First-principles data

| compound | space group | method | remark | ΔE_f [eV atom⁻¹] |
|---|---|---|---|---|
| Cd5S4Se | I4/m | WC | doubtful: it includes the strain energy of another functional's geometry | -0.53 |
| AlSeF | C2/m | r2SCAN+D3(BJ) | - | -2.10 |
| Rb2OsRuF12 | C2 | PBEsol | doubtful: a missing or small moment may come from starting with too little spin, or none | -2.01 |
| W2AuSe4 | Fd-3m | LDA | - | 0.08 |
| Ga3Al2N4P | R3m | MS-B86bl | doubtful: it includes the strain energy of another functional's geometry | -0.55 |
| Sr3Al3Ge2NbO14 | P321 | PBEsol | - | -2.78 |
| Mn2Co3In | P-3m1 | SOGGA | - | 0.05 |
| Hf4AuC2As | P-6m2 | PBEsol | - | -0.89 |
| La2SeH4 | R-3m | PBEsol | - | -1.04 |
| Y2FeNiGe4 | Amm2 | SevenNet-0 (machine-learned potential) | - | -0.64 |
| SrY4Ag5 | P4/mmm | HSE06 | - | -0.32 |
| Ta3TiC2Si2 | P3m1 | PET-OMat-S (machine-learned potential) | - | -0.63 |